Within rev-vdW-DF2, AlF/Mo(111) (1.2 nm² surface supercell) is found to have a work function (13.3 per nm²) of 5.07 eV and a mean Bader charge per adsorbate (13.3 per nm²) of 0.39 e.
Within rev-vdW-DF2, the reaction RhCl2* + H* → RhCl* + HCl* on Si-terminated MnP-type RhSi(011) (axes b < a < c) (remark: this method missed its lab check; no saddle was found on the path) is found to have an energy of the proposed path's top above the separately adsorbed reactants of 0.90 eV.
Within rev-vdW-DF2, TaI* → Ta* + I* on Si-terminated TaSi2(10-12) (remark: this method missed its lab check; the surface itself rearranges) is found to have an activation barrier from the adsorbed reactant of 1.49 eV.
Within PW6B95-D3(BJ)//ωB97X-D3(BJ), the gas-phase protolysis WF6 + HCl → WClF5 + HF (remark: the same calculation in ωB97M-V missed its lab check on transition metals' reaction enthalpies) is found to have a reaction enthalpy at 298 K of 34.9 kJ/mol.
Within r2SCAN+rVV10, the etch step (*Si)SiF3 + HCl(g) → *SiH + SiClF3(g) (HCl breaking the last Si-Si back bond; once the site has reacted with 2 F2) on (100) silicon with a 2×1 dimer reconstruction and every dimer atom singly F-terminated (1.18 nm² supercell) is found to have a change in the cell's outward dipole (at the transition state, from the surface before the step) of -0.10 e Å, a Hirshfeld charge of the reacting Cl atom (at the transition state) of -0.09 e and a Hirshfeld charge of the reacting H atom (at the transition state) of -0.03 e.
Within DFT (r2SCAN), an O atom (neighbours Ga at 2.02 Å (which has 5 O), In at 2.06 Å (5 O), In at 2.12 Å (5 O), Zn at 2.40 Å (5 O); 2.55 Å from the defect) at an O vacancy holding two H (charge 0; as two H on metals; the missing O was bonded to 1 In, 1 Ga and 1 Zn; nearest metals Ga at 1.8 Å, Zn at 2.2 Å, In at 2.3 Å, Zn at 2.8 Å and Ga at 3.6 Å) in amorphous InGaZnO4 (a-InGaZnO4) (remark: such values missed their lab check; a learned potential made the glass; includes a lasting rearrangement of the glass) is found to have a quadrupole coupling C_Q of ¹⁷O of 4.07 MHz and a field-gradient asymmetry η of 0.13.
Within hybrid DFT (HSE06), a Si atom (bonded to 1 H at 1.49 Å and 3 Si at 2.28 to 2.33 Å; bonded to the added H; 1.0 Å into the Si0.75Ge0.25 from the interface) at interstitial H (charge -1; at the interface) in a stack of SiO2/Si0.75Ge0.25(110) strained to Si (remark: one small model of the interface) is found to have an intrinsic-atomic-orbital (IAO) charge of Si (ground state) of 0.02 e.
the gas-phase dissociation InHMe2⁻ → InMe2 + H⁻ was studied in ωB97M-V//ωB97X-D3(BJ) (remark: not checked against measurements), where its dissociation energy at 0 K equals 2.56 eV.